RuAl (Pm-3m), cleavage on the (211) plane, cut between atomic planes 1.22 Å apart, with Ru and Al outermost on both sides | r2SCAN | dangling-bond density of the as-cut surface: 73.5 per nm² | longitudinal elastic constant normal to the plane: 386 GPa